Calculated properties

crystal & space group & case & method & remark & result \\
\hline
rhombohedral Al$_2$Ga$_2$Rh$_3$ & R-3m, rhombohedral & - & DFT-r2SCAN & - & DOS within ~0.2 eV of E$_F$ 0.458 states/eV per atom \\
triclinic ZrTl$_4$Te$_4$ & P-1, triclinic & - & DFT-r2SCAN & - & volume 34.8 Å³ per atom \\
tetragonal MgS & P4$_2$/mnm, tetragonal & (100) slab, 10.2 Å thick & vdW-DF-cx & - & conduction band minimum below the vacuum level 3.16 eV \\
orthorhombic GaSI & Pmn2$_1$, orthorhombic & - & DD-PBE0 & - & calculated E$_g$ 2.42 eV \\
tetragonal CuThPO & P4/nmm, tetragonal & - & DFT-PBEsol & - & E$_{form}$ -2.07 eV atom⁻¹ \\
monoclinic ZnCdSSe & Pm, monoclinic & - & Stillinger-Weber (force field) & - & volume 23.6 Å³ per atom \\
tetragonal Au$_2$SrBa$_4$O$_8$ & I4/mmm, tetragonal & La replacing Ba (La$_{Ba}$), 1 in every 12 substituted & DFT-r2SCAN & - & energy of substitution -1.56 eV \\
tetragonal RuMgO$_4$ & I4$_1$/a, tetragonal & - & MACE-MPA-0 (machine-learned potential) & - & volume 11.0 Å³ per atom \\
monoclinic Al$_3$Ga$_5$P$_6$As$_2$ & Cm, monoclinic & C replacing P (C$_{P}$) (site 4 of 6), 1 in every 12 substituted & DFT-HSE06 & - & calculated largest energy gap near the Fermi level 1.829 eV; calculated HOMO-LUMO gap 0.000 eV \\
cubic BaSi$_2$ & P4$_3$32, cubic & Re replacing Si (Re$_{Si}$), 1 in every 16 substituted & vdW-DF-C09 & doubtful: the moment doesn't fit the electron count, so bands are partly filled on this k-mesh & cell spin magnetic moment 0.533 μB; maximum local spin moment 0.149 μB \\
monoclinic La$_3$PSe$_2$ & C2/m, monoclinic & (010) slab, 12.7 Å thick & DFT-r2SCAN & - & DOS within ~0.2 eV of E$_F$ 0.514 states/eV per atom \\
orthorhombic Al$_3$In$_2$Sb$_5$ & Imm2, orthorhombic & - & DFT-PBEsol & - & bulk modulus B 49 GPa \\
Sr3Zr2RuO9 & P4/mmm & Ca substituting for Sr (site 1 of 2), 1 in 6 & DFT-r2SCAN & - & DOS within ~0.4 eV of E$_F$ 0.132 states/eV per atom; spin polarization ratio near the Fermi energy -82.08 %; cell spin magnetic moment 4.08 μB; maximum local spin moment 1.267 μB \\
tetragonal Al$_3$V$_5$ & I4/mmm, tetragonal & (100) slab, 5.5 Å thick & r²SCAN+D3(BJ)-ATM & - & DOS within ~0.2 eV of E$_F$ 0.874 states/eV per atom \\
tetragonal TiSc$_4$As$_5$ & I4/m, tetragonal & (110) slab, 11.9 Å thick & vdW-DF-cx & - & workfunction 3.92 eV \\
monoclinic Zn$_6$Ag$_6$Sr & C2/m, monoclinic & neutral vacant Ag site (Vac$_{Ag}$) (site 1 of 3), cell size N$_{atoms}$ = 26 & DFT-HSE06 & - & DOS within ~0.4 eV of E$_F$ 0.305 states/eV per atom \\
trigonal Co$_2$BaP$_2$O$_8$ & P-3, trigonal & - & LDA+U & - & maximum local spin moment 2.700 μB \\
zinc-blende ZnS & F-43m & Bi substituting for S, 1 in 16 & DFT-r2SCAN & - & energy of substitution 4.23 eV \\
hexagonal In$_3$Zn$_2$ & P6$_3$/mmc, hexagonal & - & DFT-PBEsol & - & DOS within ~0.4 eV of E$_F$ 0.368 states/eV per atom \\
rhombohedral Ni$_3$Pt & R-3m, rhombohedral & (10-10) slab, 6.8 Å thick & r²SCAN+rVV10 & doubtful: it includes the strain energy of another functional's geometry & γ$_{surf}$ 2.41 J/m² \\
monoclinic Au$_5$V & P2/m, monoclinic & - & DFT-r2SCAN & - & DOS within ~0.4 eV of E$_F$ 0.453 states/eV per atom; spin polarization ratio near the Fermi energy 19.87 %; Hill-averaged shear modulus G$_H$ 32.74 GPa; VRH Young's modulus 91.37 GPa; maximum local spin moment 2.553 μB; Poisson's ratio ν$_H$ in the Hill approximation 0.395 \\
monoclinic Cr$_2$Cu$_2$Ba$_2$Te$_5$S & Pm, monoclinic & - & DFT-HSE06 & - & maximum local spin moment 3.436 μB \\
hexagonal NiZr$_2$AsP & P6$_3$/mmc, hexagonal & (11-20) slab, 5.7 Å thick & DFT-HSE06 & - & workfunction 4.06 eV \\
trigonal NiSrTeO$_6$ & P312, trigonal & - & PBEsol+U & - & CBM effective mass 2.12 m0 \\